First-principles data

Cd6ZrO8 in #225, at 2 GPa by GW (G0W0@r2SCAN) -> computed band gap 1.34 eV
WV2S2Se4 in #156, +4.5% shear strain between [11-20] and [1-100] by r2SCAN+D3(BJ) (remark: doubtful: the gap is so narrow that the bands may be crossed or inverted) -> computed band gap 0.05 eV
PbCd2SSe2 in #8, on the lattice of HgCd2SSe2 by HSE06 -> computed band gap 2.03 eV
LaSn in Cmcm, +3% shear strain between [100] and [010] by PBEsol -> computed band gap 0.00 eV
Ru2CoSi in #216 by HSE06 -> computed band gap 0.00 eV
Ag2Li2TiS4 in #121 by PBE0 -> computed band gap 3.44 eV
CoNi4 in #87, +4.5% shear strain between [110] and [001] by HISS -> computed band gap 0.00 eV
Hg4SSe2Te in #5 by revPBE0 -> computed band gap 0.27 eV
InTe2 in #12 by PBEsol -> computed band gap 0.00 eV
titanium dioxide in #180, started as P6222 by GFN1-xTB (tight binding) -> computed band gap 3.13 eV [experiment: TiO2 (anatase, I41/amd): band gap = 3.3 eV (298 K, stated as direct)]
Ta3B4 in Immm, -1.5% uniaxial strain along [001] by r2SCAN -> computed band gap 0.00 eV
scandium thiophosphate in #2, -0.75% biaxial strain in the (001) plane by MN15 -> computed band gap 4.50 eV